First-principles data

transition-state theory on r2SCAN+rVV10 gives bis(diethylamino)silane adsorbed on a full inhibitor layer of aniline (bound by aniline → C6H6N* + ½ H2; 2.7 per nm²) on bare (110) face of tungsten (1.48 nm² supercell, gas pressure 10 Pa) (remark: not checked against measurements; with estimated vibrations) a log10 of the equilibrium fractional coverage of the molecular (non-dissociated) precursor state at 250 °C, ignoring its reactions of -7.3. transition-state theory on HSE06-D3(BJ)//r2SCAN+rVV10 predicts that the reaction acetone → acetone* (bound by its C and its O, with one of the surface's OH pulled off it and onto the C in the product's settled form) on a-Al2O3 slab with 7.2 surface OH per nm² (1.11 nm² supercell, gas pressure 10 Pa) (remark: r2SCAN+rVV10 missed its lab check on sticking probabilities; a lower path may exist; one patch of a glass that a learned potential made; the slab has a lower form) has a common logarithm of the rate coefficient for the reverse process (per second) at 250 °C of 5.7. rev-vdW-DF2//r2SCAN+rVV10 gives the reaction Ru(cymene)* + H2 → Ru(H2)* + cymene on amorphous MoO3 with 4.1 OH per nm² (a model of molybdenum's native oxide), carrying the product of Ru(cymene)(chd) → Ru(cymene)* + chd (in-plane cell area 1.46 nm²) (remark: not checked against measurements; a lower path may exist; from a constrained structure, not a true saddle; one patch of a glass that a learned potential made; the precursor's own reaction is doubtful) an energy of the transition state with respect to the separated reactants of 1.00 eV. transition-state theory on rev-vdW-DF2//r2SCAN+rVV10 predicts that tetrakis(dimethylamido)hafnium adsorbed on a full inhibitor layer of HCOOH (bound by HCOOH + OH* → CHO2* + H2O; 6.7 per nm²), less one molecule per cell, on amorphous HfO2 with 6.7 OH per nm² (1.19 nm² cell, gas at 10 Pa) (remark: not checked against measurements; one patch of a glass that a learned potential made; with estimated vibrations) has a log10 of the equilibrium fractional coverage of the molecular (non-dissociated) precursor state at 250 °C, ignoring its reactions of -10.8. transition-state theory on ωB97M-V//r2SCAN+rVV10 gives the reaction O-H* + MoF6 → O-MoF5* + HF on hydroxylated rutile SnO2(110) carrying 4.7 terminal OH per nm² and 4.7 bridging OH per nm² (1.29 nm² supercell, gas pressure 10 Pa) (remark: r2SCAN+rVV10 missed its lab check on sticking probabilities; a lower path may exist; a proton moves first, over the path's highest saddle; other bonds change too; sensitive to the slab's thickness) a common logarithm of the rate coefficient for the reverse process (per second) at 250 °C of 10.4 and a log10 of the reactive sticking probability at 250 °C of -1.1. rev-vdW-DF2//r2SCAN+rVV10 gives tricarbonyl(trimethylenemethane)ruthenium adsorbed on a full inhibitor layer of diethyl disulfide (bound by Et2S2 → 2 C2H5S*; 2.5 per nm²) on bare (0001) face of ruthenium (in-plane cell area 1.57 nm²) (remark: not checked against measurements) an adsorption energy for molecular (undissociated) adsorption, negative if favorable of -0.35 eV. transition-state theory on rev-vdW-DF2//r2SCAN+rVV10 gives the reaction MoF6 → MoF4* + F* + F* at a full inhibitor layer of bis(dimethylamino)dimethylsilane (bound by SiMe2(NMe2)2 → SiC6H17N2* + ½ H2; 2.0 per nm²) on bare (110) face of molybdenum (1.54 nm² supercell, gas pressure 10 Pa) (remark: not checked against measurements; an upper limit; the inhibitors move aside, over an unknown barrier; with estimated vibrations) a log10 of the reactive sticking probability at 400 °C of 0.0. optB88-vdW//r2SCAN+rVV10 predicts that the reaction N-H* + MoOCl4 → N-MoOCl3* + HCl on NH2-terminated α-cristobalite SiO2(101) (4.9 NH2/nm²) (in-plane cell area 1.63 nm²) (remark: r2SCAN+rVV10 missed its lab check on barriers; the slab has a lower form; the surface is metastable, as it has a lower form) has an activation barrier from the adsorbed state of 0.76 eV and an energy of the transition state with respect to the separated reactants of -0.57 eV. rev-vdW-DF2//r2SCAN+rVV10 predicts that the reaction Mo(C6H6)* + H2 → MoH(C6H6)* + H* (with that H on an atom that held the fragment) on a-TiO2 surface (4.1 OH·nm⁻²) after conversion of Mo(C6H6)2 to Mo(C6H6)* with C6H6 evolution (in-plane cell area 1.46 nm²) (remark: not checked against measurements; one patch of a glass that a learned potential made; the precursor's own reaction is doubtful; the reference surface relaxed to a lower form) has an E(adsorbed products) − E(separated reactants) of 0.50 eV. transition-state theory on optB88-vdW//r2SCAN+rVV10 gives the reaction HfCl4 → HfCl3* + Cl* at a full inhibitor layer of aniline (bound by aniline → aniline*; 1.3 per nm²), less one molecule per cell, on bare (111) face of iridium (1.59 nm² supercell, gas pressure 10 Pa) (remark: not checked against measurements; with estimated vibrations) an activation energy of the reaction from the adsorbed state, from the local Arrhenius slope at 250 °C of 0.56 eV, a log k (base 10, k in s⁻¹) for the surface reaction from the adsorbed state at 250 °C of 7.7, a common logarithm of the rate coefficient for the reverse process (per second) at 250 °C of 10.5 and a log10 of the site-normalized forward reaction rate in s⁻¹ at 250 °C, treating the reaction as irreversible of 4.1. transition-state theory on r2SCAN+rVV10 gives the reaction [C6H6N]* + Hf(MeCp)2Me2 → Me* + [C6H6N]Hf(MeCp)2Me (Hf(MeCp)2Me2 = dimethylbis(methylcyclopentadienyl)hafnium) at a full inhibitor layer of aniline (bound by aniline → C6H6N* + ½ H2; 5.4 per nm²), less one molecule per cell, on bare (111) face of copper (1.48 nm² supercell, gas pressure 10 Pa) (remark: not checked against measurements; a higher saddle may lie on the way; a lower path may exist; a surface atom is drawn up, over an unknown barrier; an inhibitor lifts off the surface, over an unknown barrier; an unconfirmed saddle; with estimated vibrations) an activation energy of the reaction from the adsorbed state, from the local Arrhenius slope at 250 °C of 2.66 eV, a log10(A / s⁻¹) for the reaction from the adsorbed state at 250 °C of 12.2, a log k (base 10, k in s⁻¹) for the surface reaction from the adsorbed state at 250 °C of -13.4, a common logarithm of the rate coefficient for the reverse process (per second) at 250 °C of 6.5 and a log10 of the reactive sticking probability at 250 °C of -26.3. r2SCAN+rVV10 predicts that MoCl5 adsorbed on a full inhibitor layer of butanethiol (bound by BuSH → C4H9S* + ½ H2; 6.1 per nm²) on bare (0001) face of cobalt (in-plane cell area 1.47 nm²) (remark: the adsorbed precursor is ionized, so this holds only at about one per cell) has a nearest-neighbour distance from the molecule's Cl to inhibitor H of 2.83 Å, a precursor Mo height above the top non-hydrogen atom of the undisturbed layer of 3.5 Å and a Bader net charge of the adsorbate of -0.55 e. transition-state theory on rev-vdW-DF2//r2SCAN+rVV10 gives the reaction Mo(NMe2)3* + H2 → MoH(NMe2)2* + HNMe2 (with further changes of bonds) on hydroxylated monoclinic ZrO2(-111), with 4.5 bridging OH per nm², carrying the product of O-H* + Mo(NMe2)4 → O-Mo(NMe2)3* + HNMe2 (1.33 nm² supercell, gas pressure 10 Pa) (remark: not checked against measurements; a barrierless path may exist; a bond of the adsorbed molecule is much longer than in the gas; includes a rearrangement of the surface; the precursor's own reaction is doubtful) an activation energy of the reaction from the adsorbed state, from the local Arrhenius slope at 250 °C of 0.97 eV and a log k (base 10, k in s⁻¹) for the surface reaction from the adsorbed state at 250 °C of 3.7. r2SCAN+rVV10 predicts that the reaction O-H* + Ru(tmm)(CO)3 → O-Ru(CO)3(tmm·H)* (Ru(tmm)(CO)3 = tricarbonyl(trimethylenemethane)ruthenium) at a full inhibitor layer of 3-hexyne (bound by hexyne + H* → C6H11*; 2.8 per nm²), less one molecule per cell, on wurtzite-type CoO(0001) surface with a bridging OH coverage of 5.7 nm⁻² (model of the native oxide of Co) (in-plane cell area 1.40 nm²) has a reacting H–C bond distance at the saddle point of 1.30 Å, a reacting Ru–O bond distance at the saddle point of 2.14 Å, a reacting O–H bond distance at the saddle point of 1.36 Å and a reacting Ru–C bond distance at the saddle point of 3.20 Å. rev-vdW-DF2//r2SCAN+rVV10 gives the reaction O-H* + Ru(tmm)(CO)3 → O-Ru(CO)3(tmm·H)* (Ru(tmm)(CO)3 = tricarbonyl(trimethylenemethane)ruthenium) on Si0.5Ge0.5(100) carrying OH on the Si and H on the Ge of each dimer, alternately on either side of the row (in-plane cell area 1.22 nm²) (remark: r2SCAN+rVV10 missed its lab check on barriers; a lower path may exist; one random arrangement of the alloy; the saddle covers only part of the step; the saddle may be that of another motion) an activation barrier from the adsorbed state of 1.00 eV and an energy of the transition state with respect to the separated reactants of 0.44 eV. RPBE//r2SCAN+rVV10 gives the reaction N-H* + MoF6 → N-MoF5* + HF on TiN(111) with NH adsorbed at full coverage in the would-be N positions of the next layer (in-plane cell area 0.93 nm²) (remark: not checked against measurements) an E(adsorbed products) − E(separated reactants) of -0.47 eV, a ΔE, separated reactants → separated products of -0.21 eV and a ΔE_des (gaseous product) of 0.26 eV. rev-vdW-DF2//r2SCAN+rVV10 gives the reaction MoH(MeCp)(CO)(NO)* + H2 → MoH2(CO)(NO)* + MeCpH on Si(100)-(2×1), with one H on each dimer atom, carrying the product of Mo(MeCp)(CO)2(NO) → Mo(MeCp)(CO)(NO)* + CO (1.18 nm² cell) (remark: not checked against measurements; a lower path may exist) an activation barrier from the adsorbed state of 1.44 eV and an energy of the transition state with respect to the separated reactants of 1.37 eV. rev-vdW-DF2//r2SCAN+rVV10 gives the reaction C2H5O* + H2 → EtOH + H* at a full inhibitor layer of ethanol (bound by EtOH + OH* → C2H5O* + H2O; 4.7 per nm²) on a-Ta2O5 slab with 4.7 surface OH per nm² (in-plane cell area 1.27 nm²) (remark: r2SCAN+rVV10 missed its lab check on layers' densities and losses; a higher saddle may lie on the way; an unconfirmed saddle; one patch of a glass that a learned potential made; the slab has a lower form) an activation barrier from the adsorbed state of 1.20 eV and an energy of the transition state with respect to the separated reactants of 1.12 eV. transition-state theory on r2SCAN+rVV10 predicts that the reaction Ru(EtCp)* + H2 → RuH* + EtCpH on Cu2O(100) with 5.6 bridging OH per nm² (a model of copper's native oxide), carrying the product of O-H* + Ru(EtCp)(dmpd) → O-Ru(EtCp)* + Hdmpd (1.43 nm² cell, gas at 10 Pa) (remark: not checked against measurements; the precursor's own reaction is doubtful) has an Arrhenius activation energy for product desorption into the gas phase at 250 °C of 2.42 eV, a log10 of the product desorption prefactor in s⁻¹ (250 °C) of 19.8 and a log10 of the first-order rate constant for desorption of the gaseous product in s⁻¹ at 250 °C of -3.5. optB88-vdW//r2SCAN+rVV10 predicts that the reaction Mo(PhEt)2 → Mo(PhEt)* + PhEt (Mo(PhEt)2 = bis(ethylbenzene)molybdenum) on amorphous Si3N4 bearing 4.3 fluorine atoms and 4.3 NH groups per square nanometer (in-plane cell area 1.16 nm²) (remark: not checked against measurements; a structure isn't fully relaxed; its edge-sharing tetrahedra may be unusually reactive; one patch of a glass that a learned potential made; the slab has a lower form) has a ΔE, separated reactants → separated products of 0.94 eV. optB88-vdW//r2SCAN+rVV10 gives the reaction Si(nPr)(OMe)3 → C6H15O3Si* + H* (by C-H scission, on the surface's metal atoms; Si(nPr)(OMe)3 = trimethoxy(propyl)silane) on bare cubic-phase TaN(100) with a distortion (in-plane cell area 1.54 nm²) (remark: not checked against measurements; a structure isn't fully relaxed; its electronic state is in doubt; the ideal slab's distortion is peculiar to this cell) an E(adsorbed products) − E(separated reactants) of -3.19 eV. transition-state theory on optB88-vdW//r2SCAN+rVV10 (no better than guessing on published processes) predicts that the initial uptake of (1,3-cyclohexadiene)(p-cymene)ruthenium with no inhibitor on clean Mo(110) compared with amorphous SiO2 with an OH density of 4.1 nm⁻² (precursor supplied at 10 Pa) (remark: r2SCAN+rVV10 missed its lab check on sticking probabilities; first steps on ideal surfaces, not a film's selectivity; one patch of a glass that a learned potential made; the limits are for a further step that takes 1 s or no time; the slab has a lower form; this approach missed its lab check on selectivity; uptake on Mo(110) may be too high; uptake on SiO2 may be too low) has a lower bound on the uptake rate on Mo(110) relative to that on SiO2 at 150 °C, as log10 of 0.0, a lower bound on the uptake rate on Mo(110) relative to that on SiO2 at 250 °C, as log10 of 0.0, a lower bound on the uptake rate on Mo(110) relative to that on SiO2 at 350 °C, as log10 of 0.4, an upper estimate of log10 of the uptake rate on Mo(110) relative to SiO2 at 150 °C of 4.1, an upper estimate of log10 of the uptake rate on Mo(110) relative to SiO2 at 250 °C of 7.2 and an upper estimate of log10 of the uptake rate on Mo(110) relative to SiO2 at 350 °C of 8.7. optB88-vdW//r2SCAN+rVV10 gives the reaction O-H* + Mo(PhEt)2 → O-Mo(PhEt)(PhEt·H)* (Mo(PhEt)2 = bis(ethylbenzene)molybdenum) on 4H-SiC(0001), with one OH on each top Si atom (0.98 nm² cell) (remark: not checked against measurements; on the hexagonally stacked one of this polytype's two terraces; the path runs on past a lower product) an E(adsorbed products) − E(separated reactants) of 0.94 eV. HSE06-D3(BJ)//r2SCAN+rVV10 predicts that the reaction Ge-H* + MoO2Cl2 → Ge-Cl* + MoHO2Cl on H-capped germanium (100)-(2×1) surface, one H on each atom of the dimers (in-plane cell area 1.28 nm²) (remark: r2SCAN+rVV10 missed its lab check on barriers) has an activation barrier from the adsorbed state of 0.84 eV and an energy of the transition state with respect to the separated reactants of 0.16 eV.